Computed values

Ba2CuAu3As4 (P-4m2, No. 115)
functional: r2SCAN meta-GGA
DOS at EF with SOC: 0.41 per eV per atom

Li2CuHgF6 (P2_1/c, No. 14)
functional: r2SCAN meta-GGA
electron DOS mass mde: 18 m_0
effective density of states for electrons at T = 300 K: 2e+21 cm⁻³
energy offset of the next same-spin conduction band: 0.00 eV
mh*: 32 m_0
m*_DOS,h: 16 m_0
effective DOS Nv (T = 300 K): 1.6e+21 cm⁻³